First-principles data

According to r2SCAN, lithium lanthanum sulfide (LiLaS<sub>2</sub>) (space group R3m, no. 160) (remark: doubtful) has a CBM effective mass of 1.11 m₀.
According to MVS, RbTlGeCl5Br (space group Imm2) has a CBM effective mass of 0.61 m₀.
At the r2SCAN level, Cd<sub>2</sub>Zn<sub>3</sub>S<sub>3</sub>Se<sub>2</sub> (space group R3m, no. 160) shows a CBM effective mass of 0.15 m₀.
According to PBEsol, MgZn<sub>3</sub>Si<sub>2</sub>S<sub>8</sub> (space group R-3m, no. 166) has a CBM effective mass of 0.18 m₀.
According to mBJ, Be<sub>2</sub>Zn<sub>2</sub>STe<sub>3</sub> (space group Pmm2, no. 25) has a CBM effective mass of 0.42 m₀.
At the SOGGA level, Hg<sub>2</sub>Be<sub>4</sub>S<sub>3</sub>Se<sub>3</sub> (space group P3m1, no. 156) shows a CBM effective mass of 0.20 m₀.
According to GLLB-SC, Be<sub>2</sub>SnGeAs<sub>4</sub> (space group I-4, no. 82) (remark: doubtful) has a CBM effective mass of 0.33 m₀.
At the MGGAC level, beryllium cadmium zinc sulfide (BeCdZn<sub>2</sub>S<sub>4</sub>) (space group R3m, no. 160) shows a CBM effective mass of 0.28 m₀.
At the r2SCAN level, Ag2ZnIn2Se4S (space group Cm) shows a CBM effective mass of 0.08 m₀.
At the r2SCAN level, MgBePb<sub>2</sub>P<sub>2</sub>As<sub>2</sub> (space group P1, no. 1) (remark: doubtful: the gap is so narrow that the bands may be inverted) shows a CBM effective mass of 0.20 m₀.
At the HISS level, ordered CuGaSe<sub>0.5</sub>S<sub>0.5</sub>Te (space group C2) shows a CBM effective mass of 0.16 m₀.
According to HSE06, sodium lithium antimonide (NaLi<sub>2</sub>Sb) (space group R3m, no. 160) has a CBM effective mass of 0.18 m₀.